Computed values

formula; space group; functional; result
Cs2Sr2IrO6; #12; DFT (r2SCAN); electron mass (along a) 2.6 m_e
FrBiCl14; #1; r2SCAN+rVV10; electron mass (at 3° from b) 24 m_e
PtGaS; #4; DFT (r2SCAN); "electron mass (at 11° from [10−1]) 0.48 m_e; electron mass (along b) 0.57 m_e; electron mass (at 12° from [101]) 1.9 m_e"
BaAl4As2O12; #87; DFT (r2SCAN); "electron mass (in the ab plane) 0.64 m_e; electron mass (along c) 0.54 m_e"